Calculated properties

| Compound | Space group | System | Method | Remark | Result |
|---|---|---|---|---|---|
| polar Pca2₁ HfO$_2$ with cation-site fractions of 6.25% Y and 6.25% Nb | - | epitaxially strained to the (001) plane of the polar phase at -2% biaxial strain, in its own lowest-energy orientation, single Hf$_{28}$Y$_2$Nb$_2$O$_{64}$ SQS | r2SCAN meta-GGA | not checked against measurements | shortest pseudocubic lattice parameter 4.942 angstrom; length of the middle pseudocubic axis 5.152 angstrom; longest edge of the pseudocubic cell 5.274 angstrom |
| amorphous In-Zn-O with In:Zn = 2:1 | - | O atom (bonded to 3 In at 2.06 to 2.13 Å), defect-free quenched configuration #3 | LAK on r2SCAN geometries | such values missed their lab check; a learned potential made the glass | NQCC C_Q for ¹⁷O 5.04 MHz |
| clean Cu$_2$O(111) surface | - | surface Cu atom (bonded to O, and to F of the adsorbate; 0.7 Å below the adsorbate-free surface's top heavy atom) beside reacted HF (split into F (on Cu) and H (on O)), 0.81 nm⁻² coverage | HSE06 ΔSCF on r2SCAN+rVV10 geometries | its lab check passed, but had no case like this; another termination may be more stable; the surface is metastable, as it has a lower form; includes a rearrangement of the slab; other products may be lower; less sure for a transition metal in a compound | Cu 2p3/2 binding energy shift relative to the substrate peak -0.07 eV |
| monoclinic HfO$_2$ | #14 | Sn-In pair (Sn$_{\mathrm{Hf}}$–In$_{\mathrm{Hf}}$), charge 0, spin 1/2, about C1 symmetry, nucleus: In with 7 O at 2.10 to 2.38 Å, part of the defect, 2.22 Å from the atom with the most spin | HSE06 hybrid DFT | a lower, rearranged state exists | e²Qq/h of ¹¹⁵In 120 MHz; asymmetry of the EFG tensor 0.15; Voronoi atomic spin population ρ -0.004 electrons; s-orbital spin population in the atom's PAW sphere -0.003 electrons; atomic p spin population ρ$_p$ (PAW sphere) -0.005 electrons |
| 4-layer GaSe slab in the AbbA/CaaC/AccA/CaaC stacking order | - | site letters run upward through the stack, cations lowercase and anions uppercase | DFT-LDA | not checked against measurements | valence band maximum with respect to the top-surface vacuum level -5.343 eV; E$_{CBM}$ − E$_{vac}$ (top side) -4.129 eV |
| substrate-free Hf$_{0.5}$Zr$_{0.5}$O$_2$ film with a thickness of 8 cation layers, cut parallel to the (110) plane of the polar Pca21 crystal | - | polarization along c, alternating Hf/Zr cation planes, 37 Å² surface cell with 1 O added per face in a peroxo configuration | r2SCAN+rVV10 | not checked against measurements; rough | E(triplet) − E(singlet) 3.3 eV |
| a shorted capacitor of polar (Pca21) Hf0.5Zr0.5O2 (111) between Ru(0001) electrodes | - | 6 cation planes thick, ordered alloy, hcp Ru strained to fit the film, abrupt single-domain model, polarization counted from cubic fluorite, with Pt in place of the metal of the electrode's first plane at its top interface, at the top electrode | LDA on r2SCAN+rVV10 geometries | the same calculation in r2SCAN+rVV10 missed its lab check; includes any change in the interface's bonding | ΔΦ$_B$ for electrons (P away from electrode − P toward electrode) 0.22 eV |
| BN | #216 | S-S pair (S$_{\mathrm{N}}$–S$_{\mathrm{N}}$), most favourable atomic arrangement for each defect charge | r2SCAN meta-GGA | the pair may not be bound; not checked against measurements | lowest principal value of the force dipole tensor at defect charge q = +2, Fermi level at the top of the valence band (positive when it dilates the crystal) 45.1 eV; elastic dipole tensor, middle principal component, q = +2, E$_F$ at VBM, positive if the defect expands the lattice 47.2 eV; highest elastic dipole principal value for the defect with charge +2, Fermi level at the top of the valence band (expansion positive) 48.1 eV |
| Si vacancy near the SiO$_2$/Si(111) interface | - | d = 8.0 Å into Si from interface 1, 4 bonded Si neighbours | r2SCAN meta-GGA | one site in one model; shallow levels aren't counted; a nearby site is lower; a lower state of another sort isn't counted | stable defect charge at E$_F$ − E$_V$ = 0, with E$_V$ that of Si 0.00 e; defect charge state with the Fermi level at the Si conduction band edge -2 e |
| Al$_3$Ni$_2$ | #164 | freestanding (10-10) thin film (t = 2.84 nm), 25 atomic planes thick, aluminum outermost on each side | PBEsol on rescaled r2SCAN geometries | - | Fermi-level DOS per atom 0.279 states/(eV atom) |
| monoclinic O$_2$Zr | - | Ga-Cl pair (Ga$_{\mathrm{Zr}}$–Cl$_{\mathrm{O}}$), charge -1, spin 1/2, on the O site with 3 Zr at a mean 2.09 Å, about C1 symmetry, nucleus: Zr with 7 O at 2.03 to 2.32 Å, 3.97 Å from the atom with the most spin | r2SCAN on HSE06 geometries | not checked against measurements; this charge is never the stable one | ⁹¹Zr nuclear quadrupole coupling constant (NQCC) -30.6 MHz |
| PdSi | #62 | free-standing wire, 0.86 nm across and running along [001],, periodic Pd$_{12}$Si$_{12}$ cell of 24 atoms, current parallel to the wire, at 300 K | r2SCAN meta-GGA | not checked against measurements; partly reconstructed from the ideal cut | Sharvin conductance at a Fermi-level offset of -0.2 eV 2.27 G₀; Sharvin conductance at a Fermi-level offset of -0.1 eV 3.09 G₀; Sharvin conductance at a Fermi-level offset of +0.1 eV 1.99 G₀; Sharvin conductance at a Fermi-level offset of +0.2 eV 1.83 G₀ |
| single Sb adatom on a clean TiN(111) slab terminated by Ti | - | - | rev-vdW-DF2 | the same calculation in r2SCAN+rVV10 missed its lab check on barriers; the search for paths was incomplete; the program warned about an electronic state | adatom migration barrier for hopping in the most favourable direction 0.087 eV |
| anosovite-type N$_5$Ta$_3$ | - | Fe in an interstitial position | DD-RSH-CAM | a lower state may be missing; less sure for a partly filled d or f shell; this method missed its lab check | E(3+/2+) - E$_{VBM}$ 0.76 eV; E$_{CBM}$ - E(3+/2+) 1.55 eV |
| amorphous In-Ga-Zn oxide (In:Ga:Zn = 3:1:2) | - | O atom (bonded to 4 In; 3.40 Å from the defect) at an O vacancy with one H 2.3 Å away (charge -1; as H on metal; the missing O was bonded to 3 In and 1 Ga; the metals nearest to the vacant site are Ga at 1.8 Å, In at 2.1 Å, In at 2.3 Å, In at 2.7 Å and Zn at 3.0 Å) | r2SCAN meta-GGA | not checked against measurements; a learned potential made the glass; the structure isn't a minimum in HSE06; it may ionize in a larger cell; metals trap two of the electrons, and in HSE06 such forms are almost never as stable as charge +1; without the cell's charged background, about 0.2 eV higher per unit of positive charge; with the core hole its sign may differ | initial-state contribution to the O 1s binding energy shift from the average over O atoms in the defect-free film 0.14 eV; change in the atom's initial-state O 1s binding energy on introducing the defect 0.21 eV |
| α-Al$_2$O$_3$ | #167 | La-Ga pair (La$_{\mathrm{Al}}$–Ga$_{\mathrm{Al}}$), charge -1, spin 1/2, about C1 symmetry, nucleus: La with 10 O at 2.13 to 3.04 Å, part of the defect, 3.31 Å from the atom with the most spin | r2SCAN on HSE06 geometries | this charge is never the stable one; the isotropic part lacks core polarization | ¹³⁹La Fermi contact hyperfine coupling 14.6 MHz; anisotropic ¹³⁹La hyperfine coupling constant b (A∥ = a + 2b) 0.72 MHz |
| hydroxylated (001) surface of anatase TiO$_2$ with 4.7 terminal OH groups per nm² | - | C atom (bonded to 3 H and C) of intact adsorbed BuPO3H2, 0.78 nm⁻² coverage | HSE06 ΔSCF on r2SCAN+rVV10 geometries | not checked against measurements; the real surface's full reconstruction is left out | core-level C 1s binding-energy shift (relative to C bonded to 3 H and C in gaseous BuPO3H2) -0.29 eV |
| amorphous indium gallium zinc oxide with an atomic ratio of In:Ga:Zn = 1:3:6 | - | O atom (bonded to 1 Ga and 3 Zn; 3.90 Å from the defect) at an O vacancy (charge 0; the missing O was bonded to 1 Ga and 3 Zn; nearest metals Ga at 1.4 Å, Zn at 1.7 Å, Zn at 1.8 Å, Zn at 2.5 Å and Zn at 3.5 Å) | HSE06 on r2SCAN geometries | such values missed their lab check; a learned potential made the glass; the sign means little, as η is near 1 | NQCC C_Q for ¹⁷O -2.89 MHz |
| rutile GeO$_2$ (P42/mnm) with Zr/(Zr+Ge) = 6.25% (2.2×10²¹ cm⁻³) | - | periodic charge-neutral doping, pristine r2SCAN lattice constants, SOC not included | HSE06 on r2SCAN geometries | not checked against measurements | mean energy of the lowest Zr d resonance in the conduction band relative to the VBM 5.74 eV; lower band edge of the lowest Zr d resonance in the conduction band, referenced to the valence band maximum 5.72 eV; upper edge of the lowest Zr d resonance inside the conduction band, referenced to the VBM 5.79 eV; filling of the lowest Zr d level in the conduction band 0.0 %; share on Zr of the lowest Zr d level in the conduction band 67 % |
| β-Si3N4(0001) with 6.0 NH2 and 6.0 NH per nm² | - | band of the N-H stretch of hydrogen-bonded NH2 bonded to Hf and Si (one mode per cell) at the reacting site after the step N-H* + HfI4 → N-HfI3* + HI, 1.5 nm² cell | rev-vdW-DF2 | such values missed their lab check in r2SCAN+rVV10; the product may have lower forms | harm. freq. 3087 cm-1 |
| interstitial Ge in amorphous Ta$_{40}$W$_{35}$Si$_{25}$ | - | relaxed from the largest voids, site-averaged | r2SCAN meta-GGA | a learned potential made the glass | net Bader charge on Ge in the relaxed resting position -0.83 e; Bader volume of Ge at rest 16.7 Å³; m_Ge at the local minimum 0 μ_B; nearest-neighbor distance of Ge in the relaxed structure 2.45 angstrom |
| amorphous indium gallium zinc oxide with an atomic ratio of In:Ga:Zn = 1:3:2 | - | Ga atom (bonded to 4 O; 3.55 Å from the defect) at interstitial H (charge +1; as a hydroxyl; nearest metals Zn at 2.2 Å, Zn at 2.4 Å, In at 2.6 Å, Zn at 2.6 Å and Ga at 2.9 Å) | LAK on r2SCAN geometries | such values missed their lab check; a learned potential made the glass | ⁷¹Ga quadrupolar coupling constant C_Q -13.6 MHz |
| interstitial Mo in amorphous ZrO$_2$ | - | q = 0, average of the lowest-energy sites of the cells | r2SCAN meta-GGA | a learned potential made the glass; an electronic state is unsure | electrons lost by Mo according to Bader charge analysis 1.03 e; net spin magnetization 0.7 μ_B |
| pristine TiC(100) | - | ordered monolayer of the thiol C4H10S (R-SH → RS* + ½ H2, R = butyl), 5.36 molecules/nm², 1 per cell | r2SCAN+rVV10 on rev-vdW-DF2 geometries | not checked against measurements | grafting energy per molecule from the vapour onto the ungrafted surface (favourable when negative) -0.93 eV; work function of the unfunctionalized surface 4.54 eV |
| low quartz (O$_2$Si) | - | Na-Hf pair (Na$_{\mathrm{i}}$–Hf$_{\mathrm{Si}}$), net charge +1 e | r2SCAN meta-GGA | such values missed their lab check | O 1s XPS binding energy shift from the pristine host (initial-state approximation, one atom 3.0 Å away from the defect center) 1.15 eV; Si 2p XPS binding energy shift from the pristine host (initial-state approximation, one atom 3.1 Å away from the defect center) 1.09 eV; Si 2p XPS binding energy shift from the pristine host (initial-state approximation, one atom 3.3 Å away from the defect center) 1.10 eV; O 1s XPS binding energy shift from the pristine host (initial-state approximation, one atom 3.3 Å away from the defect center) 1.29 eV; O 1s XPS binding energy shift from the pristine host (initial-state approximation, one atom 3.6 Å away from the defect center) 0.35 eV; O 1s XPS binding energy shift from the pristine host (initial-state approximation, one atom 4.0 Å away from the defect center) 1.22 eV |
| homogeneous gas-phase protolytic reaction between ZrCl$_4$ and CH$_3$CH$_2$OH producing Zr(CH$_3$CH$_2$O)Cl$_3$ and HCl | - | - | CCSD(T)//ωB97X-D3(BJ) | the same calculation in ωB97M-V missed its lab check on activation energies; its basis overbinds saddles with such heavy atoms, so the barrier is probably too low | enthalpy barrier at 298 K with respect to the free reactants on the singlet potential energy surface -7.4 kJ mol⁻¹ |
| 8-formula-unit BaTiO$_3$ perovskite supercell with 4 Na substituted for Ba and 4 Nb for Ti | - | one SQS, stress-free, space group Cc | DFT (PBEsol) | not checked against measurements | calculated bandgap energy 1.8 eV |
| SiH$_2$Cl$_2$* → SiHCl$_2$* + H* step on a CoSi(100) slab with Co/Si termination and 2.6 acac per nm² already adsorbed | - | 1.56 nm² cell, acac: acetylacetonate | r2SCAN+rVV10//rev-vdW-DF2 | the same calculation in rev-vdW-DF2 missed its lab check on clean surfaces' barriers; any barrier to entering the layer is left out; the slab's lower magnetic state isn't used | TS energy vs. gas-phase reactant -0.54 eV |
| Si(CH$_2$SiH$_3$)(OH)$_2$-NHSiH$_3$ + HF$_2$⁻ + NH$_4$⁺ reaction (aqueous, Si-N cleavage, SiCN cluster model) | - | reactants plus 3 explicit H2O, preformed etchant complex conc. 1 M, associative mechanism | LC-ωPBE-D3(BJ)/SMD//B3LYP-D4 | this method missed its lab check; ωB97M-V's Si-N barriers are far below those from measured etch rates | ΔG‡ at 25 °C (maximum rise in G from the reactants or any prior minimum) 60.5 kJ mol⁻¹; base-10 logarithm of the per-bond Eyring rate in s⁻¹ at 25 °C and a pre-associated etchant concentration of 1 mol L⁻¹ 2.2 |
| amorphous In-Ga-Zn oxide (In:Ga:Zn = 2:1:1) | - | O atom (bonded to 2 In, 1 Ga and 1 Zn; 3.01 Å from the defect) at an O vacancy with one H 3.1 Å away (charge -1; as H on metal; the missing O was bonded to 1 Ga and 2 Zn; the metals nearest to the vacant site are Zn at 1.6 Å, Ga at 1.6 Å, Zn at 2.2 Å, Zn at 2.6 Å and In at 3.3 Å) | HSE06 on r2SCAN geometries | such values missed their lab check; a learned potential made the glass; the structure isn't a minimum in HSE06; it may ionize in a larger cell; metals trap two of the electrons, and in HSE06 such forms are almost never as stable as charge +1 | NQCC C_Q for ¹⁷O 2.81 MHz |
| V_O defect in the interface region of a-ZrO$_2$ on a-Al$_2$O$_3$ | - | 0.1 Å into the a-Al$_2$O$_3$ from interface 1 | r2SCAN meta-GGA | one site in one model; a metastable level in HSE06; the glass itself may hold the carrier; includes a wider rearrangement of the stack; a lower structure may be missing; the same calculation in HSE06 missed its lab check | (+2/+1) charge transition level above the VBM of amorphous ZrO$_2$ 3.93 eV |
| Mo | #229 | complex of an interstitial O atom and a substitutional S_Mo defect, 108 atoms in the defect-free supercell | r2SCAN meta-GGA | not checked against measurements; the interaction reaches far, so further shells and periodic images may matter | E$_{bind}$ for the most energetically favourable geometry found (positive if bound) 1.810 eV |